Simulation summary

r²SCAN ΔSCF on r²SCAN+rVV10 geometries predicts that an Al atom (bonded to F and 2 C, and to O of the surface) of intact adsorbed AlMe2F on hydroxylated α-Al2O3(0001) slab carrying 15.3 bridging OH groups per square nanometer of surface (surface coverage 0.73 nm⁻²) (remark: its lab check passed, but had no case like this) has a XPS chemical shift of Al 2p3/2 from the substrate component of 0.18 eV, an Al 2p3/2 XPS shift due to initial-state effects, measured from the substrate's own peak of -0.23 eV and a final-state contribution to the Al 2p3/2 core-level shift relative to the substrate peak of 0.41 eV.